Fe2Pd6Zn (space group Fmmm) by r2SCAN meta-GGA -> mean Bader effective charge QB of Fe 0.80 e, mean Bader effective charge QB of Pd -0.35 e, mean Bader effective charge QB of Zn 0.47 e